{"formula": "transition state for the gas-phase ligand-exchange reaction SiBr₄ + SiH₃N(CH₃)₂ → SiBr₃N(CH₃)₂ + SiH₃Br", "case": "singlet path", "xc": "ωB97X-D3(BJ)", "absolute value of the imaginary frequency [cm^-1]": 210, "Hirshfeld group charge Q of the atoms originating from the first reactant [e]": -0.14}